{"formula": "m-HfO₂", "case": "substitutional sulfur on the oxygen site adjacent to substitutional scandium on the hafnium site (S_O–Sc_Hf), +1 charge state, on the oxygen site with 3 hafnium neighbors between 2.04 and 2.14 Å", "xc": "r2SCAN", "remark": "such values missed their lab check", "initial-state O 1s core-level shift (ΔBE) from pristine bulk for one atom in the shell 3.3 Å from the defect center, ranked 2nd of the shell's 3 site classes by decreasing value [eV]": 0.27, "initial-state O 1s core-level binding-energy shift relative to the perfect crystal (single atom 3.3 Å from the defect center, highest value among 3 inequivalent sites at that distance) [eV]": 0.40, "initial-state ΔEB(O 1s), defective minus perfect crystal, for a single atom 3.4 Å from the defect centre (lower signed value of 2 site types there) [eV]": 0.12, "O 1s BE shift vs. defect-free bulk in the initial-state approximation (single atom 3.4 Å from the defect centre, higher-valued of 2 environments at this distance) [eV]": 0.23, "O 1s binding energy shift relative to defect-free bulk in the initial-state approximation (single atom 3.8 Å from the defect centre) [eV]": 0.19, "O 1s binding energy shift relative to defect-free bulk in the initial-state approximation (single atom 4.5 Å from the defect centre) [eV]": 0.41}